DFT results

BaIr₂P₂ (31-3) [C2/c, no. 15] by r²SCAN → work function 3.57 eV
Na₂Pd₉Hg (110) [P4/mmm, no. 123] by r²SCAN → work function 4.12 eV
HfTi₂N₃ (101) [C2/c, no. 15] by r²SCAN → work function 2.46 eV
Zr3Sb [P42/n], (100) surface by GGA-PBEsol → work function 3.59 eV
LiRhAl₂ (111) [Cmme, no. 67] by r²SCAN → work function 3.09 eV
Nb3Re [Fm-3m], (110) surface by r²SCAN → work function 4.49 eV
ScHf₆Sn₂N₆ (0001) [P-3m1, no. 164] by r²SCAN → work function 4.93 eV
WMo₂Al₈ (113) [C2/m, no. 12] by r²SCAN → work function 4.45 eV